Simulation summary

At the r2SCAN+rVV10 level, ZnNi2V2O8 (Cmce) shows a formation energy of -2.07 eV per atom.
At the r2SCAN meta-GGA level, potassium silver phosphide (K3Ag3P2) (R-3m) shows a static dielectric constant of 12.2.
At the optB88-vdW level, SrAuCuSi2 (I-4m2) (-1.6% uniaxial strain along [001]) shows a volume of 18.9 Å³ per atom.
According to MACE-MPA-0 (machine-learned potential), Ti3Nb3Pt2 intermetallic (Pmm2) has a volume of 16.8 Å³ per atom.